Calculated properties

At the r2SCAN+U level, CeNp3O8 in #65 shows a 5f-projected electron count per Np site in the occupied bands of 3.7, an occupied Np 5f band centre relative to the VBM of -0.99 eV, a 2p-projected electron count per O site in the occupied bands of 4.7 and an occupied O 2p band centre relative to the VBM of -3.23 eV. At the r2SCAN+rVV10 level, RbSe5Tl in #8 shows an atomic volume of 29 A^3/atom. According to r²SCAN, Ti3Rh2In3 in P-62m has a 5p-projected electron count per In site in the occupied bands of 2.4 and an occupied In 5p band center relative to the Fermi level of -3.30 eV. At the r2SCAN+U level, Br6NaRb2U in #14 shows a Bader partial charge averaged over Rb sites of 0.87 e, a Bader partial charge averaged over Na sites of 0.88 e, a Bader partial charge averaged over U sites of 2.02 e and a Bader partial charge averaged over Br sites of -0.77 e. At the r²SCAN level, CaAg2SnF8 in P2/m shows an effective hole mass parallel to b of 7.1 mₑ and a m*h,∥c of 10 mₑ. At the r²SCAN level, Y3NbFe8 in R3m shows a shear modulus μ of 64.6 GPa, an elastic modulus of 163 GPa, a Poisson coefficient of 0.26, a crystal density of 7.03 g/cm3, a hydrostatic bulk modulus of 113 GPa and a universal anisotropic index of 0.06. According to r2SCAN+rVV10, AgCl4CuNa2 in #31 has a Bader partial charge averaged over Na sites of 0.89 e, a Bader partial charge averaged over Ag sites of 0.57 e, a Bader partial charge averaged over Cu sites of 0.61 e and a Bader partial charge averaged over Cl sites of -0.74 e. According to r2SCAN+rVV10, Cu2(NO3)4·5H2O in #15 has a splitting between the top valence band and the next same-spin band of 0.00 eV. According to r2SCAN+SOC, Ba2INaO6 in #225 has a r2SCAN Eg w/ SOC of 3.26 eV. According to r²SCAN, AlCl6K2Li in #225 has an atomic volume of 23 A^3/atom. According to r²SCAN, Ir6Sb3SiSr in #187 has a Fermi-level density of states g(EF) in the presence of SOC of 0.34 per eV per atom. According to r2SCAN+U, serrabrancaite (MnPO4·H2O) has a splitting between the top valence band and the next same-spin band of 0.00 eV. At the r2SCAN shifted to the HSE06 gap level, GeO4Sn in #109 shows an energy at which direct absorption first reaches 1 per micrometre of 3.81 eV, a calculated onset energy in excess of the band gap Eg of 0.75 eV, an energy at which direct absorption first reaches 10 per micrometre of 5.20 eV, an absorption coefficient at 589 nm from direct transitions of 0.00 per μm and an ideal PCE at 0.5 μm absorber thickness (direct transitions only) of 0.3 %. At the r2SCAN+rVV10 level, AtMnO2Sb in #11 shows a Sb–O nearest-neighbor distance of 2.04 angstrom, a Mn–O nearest-neighbor distance of 2.09 angstrom and a Mn–At nearest-neighbor distance of 2.74 angstrom. At the r²SCAN level, BaRh4Sn6 in I-42m shows a formation energy of -0.6 eV per atom. According to r²SCAN, Rb2PaW3O12 in R-3m has a 5d-projected electron count per W site in the occupied bands of 3.1, an occupied W 5d band center relative to the Fermi level of -6.97 eV, a 2p-projected electron count per O site in the occupied bands of 4.8 and an occupied O 2p band center relative to the Fermi level of -5.29 eV. According to r2SCAN+rVV10 shifted to the HSE06 gap, K2PoS2Ti in #63 has a static refractive index n(0) of 2.60, a clamped-ion dielectric permittivity ε(∞) of 6.75, an index of refraction at 589 nm of 3.36, a Δn (long-wavelength limit) of 0.417, a birefringence Δn at 589 nm of 1.920 and an energy at which direct absorption first reaches 1 per micrometre of 1.78 eV. According to r²SCAN, CdS4Tm2 thiospinel has a Cd–S nearest-neighbor distance of 2.56 angstrom and a Tm–S nearest-neighbor distance of 2.69 angstrom. According to HSE06, Ag2Cl7CsRb2 in #139 has a calculated band-gap energy of 0.0 eV. According to r²SCAN, BCu5Pt2 in #55 has an ε2 at 3 eV excluding the intraband (Drude) term of 9.4 and an ε2 at 5 eV excluding the intraband (Drude) term of 6.0. According to r²SCAN, Ca2ZnBiN in P4/mmm has a real permittivity ε′ at 633 nm of 13 and an imaginary part of the relative permittivity at 633 nm of 7.2. According to r²SCAN, AlLaY in #107 has a 3p-projected electron count per Al site in the occupied bands of 2.1 and an occupied Al 3p band center relative to the Fermi level of -1.71 eV. According to r²SCAN, Pd2Pt3Zn3 in Immm has a mean atoms-in-molecules (AIM) basin volume for Pd of 15.0 Å^3, a mean atoms-in-molecules (AIM) basin volume for Pt of 18.1 Å^3 and a mean atoms-in-molecules (AIM) basin volume for Zn of 10.4 Å^3. At the r²SCAN level, NaO6SbTl2 in #146 shows a magnitude of CQ(Sb) of 9.96 MHz and a highest nuclear quadrupole resonance frequency of antimony of 2.99 MHz.